Calculated properties

| Compound | Symmetry | Method | Result |
|---|---|---|---|
| orthorhombic Li₂K₃F₆ | Fmmm | r2SCAN meta-GGA | spin polarisation of current -100 % |
| orthorhombic VAg₃Te₄ | Pmn2₁ | r2SCAN+rVV10 shifted to the HSE06 gap | refractive index at long wavelengths 3.83; electronic permittivity 14.7; refractive index at 589 nm 3.65; birefringence at long wavelengths 0.067; birefringence at 589 nm 0.709; onset of direct absorption at 1 per μm 1.02 eV |
| hexagonal In₃PdIr₂Mg₃ | P6̄2m | r2SCAN meta-GGA | shear modulus 43.0 GPa; Young's modulus 114 GPa; Poisson ratio 0.33; density 9.33 g/cm³; hydrostatic bulk modulus 106 GPa; universal anisotropy index 0.13 |
| trigonal ordered LaNi₂Ga₀.₅Al₀.₅ | P3̄m1 | r2SCAN meta-GGA | width of hyperbolic range 0.00 eV; mean interband ε2 from 800 to 2500 nm 27 |